DFT (r2SCAN) predicts that Zr4HfN(11-1) surface (space group C2/c) has a surface energy of 2.03 J/m^2. DD-RSH-CAM gives GeSiSe3 (space group P21/c) a computed band gap energy Eg from DD-RSH-CAM of 2.36 eV. r²SCAN+rVV10 gives PbTl4Te3 (space group I4/mcm) a density ρ of 9.05 g/cm^3, an E_compound − E_competing phases of -15 meV/atom and a cohesive energy of 2.90 eV per atom. Experiment gives it a density of 9.07 g/cm³ (tetragonal, experimental density). TASK gives sodalite-type tetracalcium trialuminate a computed difference between the minimum direct gap and the fundamental gap with the TASK functional of 0.02 eV. DFT (r2SCAN) gives MnMoHf (space group Imma) a density ρ of 11.06 g/cm^3, an E_compound − E_competing phases of 44 meV/atom, a cohesive energy of 5.21 eV per atom and an electronic density of states at the Fermi level N(EF) of 0.61 per eV per atom. DFT (r2SCAN) gives Ti2HfN2 (space group R-3m) a magnetic moment per atom of 0.00 Bohr magnetons per atom. r²SCAN+DMFT at 600 K with a fixed double counting, paramagnetic gives AlCo2Si (space group Fm-3m) (double counting: fixed, kelvin: 600) an Eg (DMFT, paramagnetic) of 0.0 eV. DFT (r2SCAN) predicts that Ta18AlGe11 (space group C2) has a magnetic moment per atom of 0.00 Bohr magnetons per atom. DFT (r2SCAN) gives GaRh4Si3 (space group R3) a mean E_vac for a set of vacancies of 0.98 eV. r²SCAN+rVV10 predicts that Ga4SnSb2Se (space group I-4) has a cell volume per atom of 27.6 Å^3/atom. r²SCAN+rVV10 gives MgO (space group F-43m) a depth of the in-gap state of the self-trapped hole of 1.56 eV and an energy gain upon hole self-trapping of 0.57 eV. DFT (r2SCAN) predicts that SnHfY (space group I4/mmm) has a largest atomic magnetic moment of 0.59 Bohr magnetons, a net magnetization of 0.22 T, a Fermi-level spin polarization magnitude of 2 % and an energy gain of the FM state over the most stable alternative spin configuration of 10 meV per magnetic atom.